First-principles data

formula & space group & case & theory & result \\
\hline
BaAg6Al4Ge2O12 & C2/m & - & r2SCAN, for the best-conducting or the mean polarisation & photon energy at which transitions between bands give an ε2 of 1 for the best-conducting or the mean polarisation 3.76 eV; energy of the lowest plasmon for the best-conducting or the mean polarisation 2.15 eV \\
MgSb2Te4 & R-3m, #166 & temperature: 300 & derived from AMSET without the carriers' screening of phonons (r2SCAN's bands fitted to HSE06's, with spin-orbit coupling), and from the phonons' Boltzmann equation (r2SCAN+rVV10) & peak figure of merit with electrons at 300 K for the calculated lattice 0.42 \\
Zn2NiMgGe & P4/nmm, #129 & - & PBEsol & shear modulus 33 GPa; Young's modulus 87 GPa \\
BaSiC(001) slab & P2, #3 & - & r2SCAN & surface energy 0.4 J/m2 \\